Simulation summary

PBEsol predicts that MgO7Pb2Si2 in #113 (on the lattice of Ca2MgSi2O7) has a shear modulus (Hill average) of 40.53 GPa, a Young's modulus (Hill average) of 108.0 GPa, an elastic constant C11 of 158.7 GPa, an elastic constant C12 of 80.48 GPa and an elastic constant C13 of 81.35 GPa.
MACE-MPA-0 (machine-learned potential) predicts that CuLi5O2Te in #123 has a shear modulus (Hill average) of 24.67 GPa, a Young's modulus (Hill average) of 63.96 GPa, an elastic constant C11 of 84.60 GPa, an elastic constant C12 of 25.43 GPa, an elastic constant C13 of 42.05 GPa and an elastic constant C33 of 85.69 GPa.
MACE-MPA-0 (machine-learned potential) predicts that Ti6RhPd in Pm-3 has a shear modulus (Hill average) of 34.68 GPa, a Young's modulus (Hill average) of 96.34 GPa, an elastic constant C11 of 178.9 GPa, an elastic constant C12 of 127.1 GPa, an elastic constant C44 of 42.20 GPa and a Poisson's ratio (Hill average) of 0.389.
PET-OMat-S (machine-learned potential) predicts that Al2CNTa4 in #149 has a shear modulus (Hill average) of 96.18 GPa, a Young's modulus (Hill average) of 245.7 GPa, a highest zone-centre vibration of the computed cell of 673.2 cm⁻¹, an energy relative to the P-3m1 order of -7.126 meV/atom, a Poisson's ratio (Hill average) of 0.277 and a longitudinal speed of sound in a polycrystal of 5.178 km/s.
PBEsol predicts that Br2Yb in #58 (remark: 4f levels left out) has a shear modulus (Hill average) of 12.35 GPa, a Young's modulus (Hill average) of 31.57 GPa, a Poisson's ratio (Hill average) of 0.278, a longitudinal speed of sound in a polycrystal of 2.588 km/s and a transverse speed of sound in a polycrystal of 1.434 km/s.
MACE-MPA-0 (machine-learned potential) gives Au6BaCa3Cu2 in #160 a shear modulus (Hill average) of 13.56 GPa, a Young's modulus (Hill average) of 37.67 GPa, an elastic constant C11 of 73.51 GPa, an elastic constant C12 of 51.75 GPa, an elastic constant C13 of 42.24 GPa and an elastic constant C33 of 90.61 GPa.
PET-OMat-S (machine-learned potential) gives LaMnO6Sb in #149 a shear modulus (Hill average) of 54.96 GPa, a Young's modulus (Hill average) of 145.2 GPa, an elastic constant C11 of 241.4 GPa, an elastic constant C12 of 114.1 GPa, an elastic constant C13 of 89.59 GPa and an elastic constant C33 of 171.7 GPa.
PET-OMat-S (machine-learned potential) predicts that NaCuGa2Te4 in I-42m has a shear modulus (Hill average) of 11.49 GPa, a Young's modulus (Hill average) of 30.99 GPa, an elastic constant C11 of 44.30 GPa, an elastic constant C12 of 29.94 GPa, an elastic constant C13 of 27.54 GPa and an elastic constant C33 of 49.34 GPa.
r²SCAN predicts that BaGe2Se4Sr in #10 (on the lattice of BaSrSn2Se4) has a shear modulus (Hill average) of 24.01 GPa, a Young's modulus (Hill average) of 57.82 GPa, a Poisson's ratio (Hill average) of 0.204, a longitudinal speed of sound in a polycrystal of 3.744 km/s and a transverse speed of sound in a polycrystal of 2.282 km/s.
MACE-MPA-0 (machine-learned potential) gives Ga2MnPd in #123 (remark: not the ground state) a shear modulus (Hill average) of 24.92 GPa, a Young's modulus (Hill average) of 69.55 GPa, an elastic constant C11 of 147.5 GPa, an elastic constant C12 of 72.82 GPa, an elastic constant C13 of 113.0 GPa and an elastic constant C33 of 123.6 GPa.
PET-OMat-S (machine-learned potential) predicts that C3Si4Sn5 in #6 has a shear modulus (Hill average) of 39.56 GPa, a Young's modulus (Hill average) of 99.53 GPa, a Poisson's ratio (Hill average) of 0.258, a longitudinal speed of sound in a polycrystal of 4.937 km/s, a transverse speed of sound in a polycrystal of 2.820 km/s and an elastic Debye temperature of 340.1 K.
PET-OMAD-S (machine-learned potential) gives B2 AlPd (on the lattice of PdGa) a shear modulus (Hill average) of 49.92 GPa, a Young's modulus (Hill average) of 133.9 GPa, an elastic constant C11 of 175.6 GPa, an elastic constant C12 of 122.2 GPa, an elastic constant C44 of 75.76 GPa and a Poisson's ratio (Hill average) of 0.341.
SevenNet-0 (machine-learned potential) gives Co3CuNi4 in #123 a shear modulus (Hill average) of 56.89 GPa, a Young's modulus (Hill average) of 155.5 GPa, an elastic constant C11 of 307.6 GPa, an elastic constant C12 of 120.2 GPa, an elastic constant C13 of 166.6 GPa and an elastic constant C33 of 227.3 GPa.
SevenNet-l3i5 (machine-learned potential) gives Au2InTi in #123 (remark: doubtful: it relaxed to a cell whose proportions differ from the given one's by over 8%) a shear modulus (Hill average) of 14.65 GPa, a Young's modulus (Hill average) of 42.13 GPa, an elastic constant C11 of 124.7 GPa, an elastic constant C12 of 110.0 GPa, an elastic constant C13 of 100.3 GPa and an elastic constant C33 of 150.2 GPa.
BEEF-vdW gives MgPbSnTe3 in #156 a shear modulus (Hill average) of 20.96 GPa, a Young's modulus (Hill average) of 53.23 GPa, an elastic constant C11 of 63.86 GPa, an elastic constant C12 of 24.28 GPa and an elastic constant C13 of 27.59 GPa.
PET-OMAD-S (machine-learned potential) predicts that B2Nb3Sn2Ti in #156 has a shear modulus (Hill average) of 76.26 GPa, a Young's modulus (Hill average) of 192.6 GPa, an elastic constant C11 of 219.7 GPa, an elastic constant C12 of 87.57 GPa, an elastic constant C13 of 96.06 GPa and an elastic constant C33 of 217.1 GPa.